Crystal & Space group & Method & Result \\
\hline
Ba$_{4}$HfAs$_{4}$ & P4$_{2}$/nmc & r2SCAN+rVV10 & barium electric field gradient (V$_{zz}$) -3.81 ×10²¹ V/m²; asymmetry parameter η of the Ba EFG tensor 0.95; magnitude of C$_{Q}$(Ba) 21.7 MHz; highest Ba NQR frequency 12.4 MHz; hafnium electric field gradient (V$_{zz}$) 3.42 ×10²¹ V/m²; asymmetry parameter η of the Hf EFG tensor 0.00 \\
C9H10Cl2CuN2 & P-1 & r2SCAN+rVV10 & copper electric field gradient (V$_{zz}$) -11.2 ×10²¹ V/m²; asymmetry parameter η of the Cu EFG tensor 0.11; magnitude of C$_{Q}$(Cu) 59.6 MHz; highest Cu NQR frequency 29.9 MHz \\
Pt3Cu3Zn2 & Pmmm & r2SCAN meta-GGA & zinc electric field gradient (V$_{zz}$) 2.53 ×10²¹ V/m²; asymmetry parameter η of the Zn EFG tensor 0.29; magnitude of C$_{Q}$(Zn) 7.45 MHz; highest Zn NQR frequency 2.20 MHz \\
Rb$_{3}$Ca$_{2}$Cl$_{7}$ & I4/mmm & r2SCAN+rVV10 & calcium electric field gradient (V$_{zz}$) -0.41 ×10²¹ V/m²; asymmetry parameter η of the Ca EFG tensor 0.00; magnitude of C$_{Q}$(Ca) 0.401 MHz; highest Ca NQR frequency 0.086 MHz \\
Ca2MgRh5B2 & P4/mbm & r2SCAN meta-GGA & calcium electric field gradient (V$_{zz}$) 5.16 ×10²¹ V/m²; asymmetry parameter η of the Ca EFG tensor 0.26; magnitude of C$_{Q}$(Ca) 5.09 MHz; highest Ca NQR frequency 1.08 MHz; magnesium electric field gradient (V$_{zz}$) -0.27 ×10²¹ V/m²; asymmetry parameter η of the Mg EFG tensor 0.00 \\
Li$_{2}$TlIO$_{6}$ & R3 & r2SCAN meta-GGA & thallium electric field gradient (V$_{zz}$) 6.03 ×10²¹ V/m²; asymmetry parameter η of the Tl EFG tensor 0.00; iodine electric field gradient (V$_{zz}$) -0.091 ×10²¹ V/m²; asymmetry parameter η of the I EFG tensor 0.00; magnitude of C$_{Q}$(I) 1.51 MHz; highest I NQR frequency 0.454 MHz \\
AgFeF$_{4}$ & Pmna & r2SCAN+U & silver electric field gradient (V$_{zz}$) -12.0 ×10²¹ V/m²; asymmetry parameter η of the Ag EFG tensor 0.08; iron electric field gradient (V$_{zz}$) -6.38 ×10²¹ V/m²; asymmetry parameter η of the Fe EFG tensor 0.26 \\
C$_{12}$H$_{19}$O$_{4}$P & P2$_{1}$ & r2SCAN+rVV10 & phosphorus electric field gradient (V$_{zz}$) 2.14 ×10²¹ V/m²; asymmetry parameter η of the P EFG tensor 0.74 \\
La$_{2}$CoGaSn & P4/mmm & r2SCAN meta-GGA & tin electric field gradient (V$_{zz}$) -10.0 ×10²¹ V/m²; asymmetry parameter η of the Sn EFG tensor 0.00 \\
Pb$_{2}$(IO$_{3}$)(PO$_{4}$) & P2$_{1}$/c & r2SCAN meta-GGA & phosphorus electric field gradient (V$_{zz}$) 1.07 ×10²¹ V/m²; asymmetry parameter η of the P EFG tensor 0.73; iodine electric field gradient (V$_{zz}$) -55.9 ×10²¹ V/m²; asymmetry parameter η of the I EFG tensor 0.10; magnitude of C$_{Q}$(I) 930 MHz; highest I NQR frequency 278 MHz \\
SrZn6Ga4 & P-6m2 & r2SCAN meta-GGA & strontium electric field gradient (V$_{zz}$) -2.18 ×10²¹ V/m²; asymmetry parameter η of the Sr EFG tensor 0.00; magnitude of C$_{Q}$(Sr) 16.1 MHz; highest Sr NQR frequency 2.68 MHz \\
ZnScCrS$_{4}$ & Imma & r2SCAN meta-GGA & zinc electric field gradient (V$_{zz}$) -0.182 ×10²¹ V/m²; asymmetry parameter η of the Zn EFG tensor 0.41; magnitude of C$_{Q}$(Zn) 0.536 MHz; highest Zn NQR frequency 0.156 MHz; scandium electric field gradient (V$_{zz}$) -0.84 ×10²¹ V/m²; asymmetry parameter η of the Sc EFG tensor 0.97 \\
La$_{6}$RhIr$_{3}$ & P2$_{1}$/m & r2SCAN meta-GGA & rhodium electric field gradient (V$_{zz}$) -6.56 ×10²¹ V/m²; asymmetry parameter η of the Rh EFG tensor 0.42 \\
La3Ga5HfO14 & P321 & r2SCAN meta-GGA & lanthanum electric field gradient (V$_{zz}$) -8.70 ×10²¹ V/m²; asymmetry parameter η of the La EFG tensor 0.55; magnitude of C$_{Q}$(La) 43.3 MHz; highest La NQR frequency 9.00 MHz; hafnium electric field gradient (V$_{zz}$) -14.2 ×10²¹ V/m²; asymmetry parameter η of the Hf EFG tensor 0.00 \\
La$_{6}$CoRhIr$_{2}$ & R3 & r2SCAN meta-GGA & cobalt electric field gradient (V$_{zz}$) -2.40 ×10²¹ V/m²; asymmetry parameter η of the Co EFG tensor 0.00; magnitude of C$_{Q}$(Co) 24.4 MHz; highest Co NQR frequency 5.22 MHz; rhodium electric field gradient (V$_{zz}$) -6.22 ×10²¹ V/m²; asymmetry parameter η of the Rh EFG tensor 0.00 \\
Ca$_{3}$Zn$_{2}$In & P4/mmm & r2SCAN meta-GGA & zinc electric field gradient (V$_{zz}$) 1.49 ×10²¹ V/m²; asymmetry parameter η of the Zn EFG tensor 0.00; magnitude of C$_{Q}$(Zn) 4.40 MHz; highest Zn NQR frequency 1.32 MHz; indium electric field gradient (V$_{zz}$) -6.84 ×10²¹ V/m²; asymmetry parameter η of the In EFG tensor 0.00 \\
trigonal YMg2MnH8 & No. 164 & r2SCAN meta-GGA & manganese electric field gradient (V$_{zz}$) 1.30 ×10²¹ V/m²; asymmetry parameter η of the Mn EFG tensor 0.00; magnitude of C$_{Q}$(Mn) 10.4 MHz; highest Mn NQR frequency 3.11 MHz \\
La$_{3}$Rh$_{3}$Bi$_{4}$ & I$\bar{4}$3d & r2SCAN+rVV10 & bismuth electric field gradient (V$_{zz}$) -12.3 ×10²¹ V/m²; asymmetry parameter η of the Bi EFG tensor 0.00; magnitude of C$_{Q}$(Bi) 125 MHz; highest Bi NQR frequency 20.8 MHz \\
KSn2VCl8 & P-1 & r2SCAN+U+rVV10 & vanadium electric field gradient (V$_{zz}$) -6.32 ×10²¹ V/m²; asymmetry parameter η of the V EFG tensor 0.27; magnitude of C$_{Q}$(V) 7.95 MHz; highest V NQR frequency 1.69 MHz \\
aluminate sodalite Ca$_{4}$Al$_{6}$O$_{12}$S & - & r2SCAN meta-GGA & sulfur electric field gradient (V$_{zz}$) 0.00 ×10²¹ V/m² \\
CaLuAgS$_{3}$ & C2/m & r2SCAN meta-GGA & lutetium electric field gradient (V$_{zz}$) 2.20 ×10²¹ V/m²; asymmetry parameter η of the Lu EFG tensor 0.64; magnitude of C$_{Q}$(Lu) 186 MHz; highest Lu NQR frequency 38.1 MHz \\
SrRh$_{2}$Zn$_{3}$ & Cmcm & r2SCAN meta-GGA & strontium electric field gradient (V$_{zz}$) -7.17 ×10²¹ V/m²; asymmetry parameter η of the Sr EFG tensor 0.69; magnitude of C$_{Q}$(Sr) 52.9 MHz; highest Sr NQR frequency 8.47 MHz; rhodium electric field gradient (V$_{zz}$) -12.9 ×10²¹ V/m²; asymmetry parameter η of the Rh EFG tensor 0.14 \\
Ca$_{2}$Ag$_{4}$Ga$_{3}$Sn & P$\bar{4}$m2 & r2SCAN meta-GGA & calcium electric field gradient (V$_{zz}$) 0.73 ×10²¹ V/m²; asymmetry parameter η of the Ca EFG tensor 0.34; magnitude of C$_{Q}$(Ca) 0.718 MHz; highest Ca NQR frequency 0.152 MHz; tin electric field gradient (V$_{zz}$) -11.0 ×10²¹ V/m²; asymmetry parameter η of the Sn EFG tensor 0.00 \\
CaBiRhO$_{6}$ & P$\bar{3}$1c & r2SCAN meta-GGA & calcium electric field gradient (V$_{zz}$) -0.60 ×10²¹ V/m²; asymmetry parameter η of the Ca EFG tensor 0.00; magnitude of C$_{Q}$(Ca) 0.596 MHz; highest Ca NQR frequency 0.128 MHz; bismuth electric field gradient (V$_{zz}$) 18.8 ×10²¹ V/m²; asymmetry parameter η of the Bi EFG tensor 0.00 \\